First-principles data

At the HSE06 level, C14H18N2S6 (P-1, no. 2) shows a calculated E_gap of 1.67 eV.
At the r2SCAN+U level, CeMnO6Pb2 (C2/m, no. 12) shows a calculated direct gap Eg^dir of 1.62 eV and a calculated band gap in the presence of spin-orbit coupling of 1.51 eV.
According to r2SCAN+rVV10, Rb2NpBr4Cl2 (C2/m) has an average electron effective mass of 6.60 m_0.
According to r2SCAN+U shifted to the HSE06 gap, CrF6Mg2 (P42/mnm, no. 136) has an absorption threshold for vertical transitions at α = 1 μm⁻¹ of 7.48 eV, a calculated absorption onset energy minus bandgap of 3.76 eV, an absorption threshold for vertical transitions at α = 10 μm⁻¹ of 9.21 eV, a direct contribution to the absorption coefficient at 589 nm of 0.00 per μm and an ideal PCE at 0.5 μm absorber thickness (direct transitions only) of 0.1 %.
According to r2SCAN, NbTa8 (I4/mmm, no. 139) has a ρλ product along the least favorable axis of 5.21 ×10⁻¹⁶ Ω m².
According to HSE06, BeCu2S4Sn (I-42m, no. 121) has a calculated E_gap of 1.16 eV.
At the r2SCAN level, AgSi2Y5 (I4/mcm, no. 140) shows an average Bader volume per Y atom of 19.6 Å3, an average Bader volume per Ag atom of 43.2 Å3 and an average Bader volume per Si atom of 30.8 Å3.
According to r2SCAN, C19Er10Ru10 (Cm, no. 8) has an interband ε2 averaged over 800–2500 nm of 15.